Computed values

Na2Fe2OSe2(100) surface (I4/mmm) (10.0 Å film) was studied in PBEsol+DMFT, where its maximum PM-phase persistent d-shell moment equals 3.536 μB and its max. d-shell μ_inst equals 3.592 μB. BeOsSi (I4mm) was studied in PBEsol, where its lowest Γ-point phonon frequency excluding acoustic modes (imaginary reported as negative) equals 284.9 1/cm. Within r2SCAN, Pb_In (next to 4 As) in In3Ga3As5Sb (Pmm2) (1 in 6) is found to have a lattice constant a of 4.235 Å, a unit-cell edge length b of 12.73 Å, a unit-cell edge length c of 6.034 Å, a ⟨d⟩ from the doped site to its 4 NNs of 2.762 Å and a change in average atomic volume of 2.169 %. Within HSE06, the (11-20) surface of Y2Ni2Te (P-6m2) (6.0 Å film) is found to have a vacuum work function of 3.50 eV. HgZn3S3Se (R3m) was studied in PBEsol, where its θ_D from elastic constants equals 262.7 K. A neutral O interstitial in Ti6VMoC4 (R3m) (24-atom cell) was studied in LDA, where its near-Fermi-level density of states (DOS, window half-width ≈ 0.4 eV) equals 0.695 states/eV per atom. Within HSE06, Pt_Cu in PdCu4Sb (F-43m) (1 in 16) is found to have a near-Fermi-level density of states (DOS, window half-width ≈ 0.4 eV) of 0.340 states/eV per atom. Within HSE06, Cd_In in In2GaBSb4 (Pmm2) (1 in 8) (remark: doubtful: it includes the strain energy of another functional's geometry) is found to have a ΔE_sub of 0.49 eV. Within PBEsol, KNa2VSe4 (I-42m) is found to have a computed smallest direct gap of 0.848 eV. Within HSE03, Ca2SiS4(010) surface (Fddd) (11.9 Å film) is found to have a computed energy gap of 3.46 eV. Within optB88-vdW, a (11-20) film of Ta4SnC2P (about 8 Å thick (on the ordered crystal's own axes)) is found to have a vacuum work function of 4.44 eV. Within r2SCAN, MgMnPd6(100) surface (I4mm) (9.7 Å film) is found to have a vacuum work function of 4.66 eV.